At the RPBE//rev-vdW-DF2 level, H transfer to the surface (Nb(CH3)3Cl2* → Nb(CH2)(CH3)2Cl2* + H*) on the Si-terminated NbSi2(10-12) slab with a preadsorbed I layer of 5.2 atoms nm⁻² (simulation cell of 1.53 nm² in the surface plane) (remark: it binds differently on the clean surface) shows a change in transition-state energy from the clean surface, with both energies relative to the gas of 1.21 eV.
At the r2SCAN+rVV10//rev-vdW-DF2 level, H2O(ads) → OH(ads) + H(ads) on MeCp-covered Ir(211) (1.6 MeCp/nm²) (simulation cell of 1.82 nm² in the surface plane) (remark: the same calculation in rev-vdW-DF2 missed its lab check on clean surfaces' barriers; the clean surface's cell may differ in width) shows a change in transition-state energy from the clean surface, with both energies relative to the gas of 0.02 eV.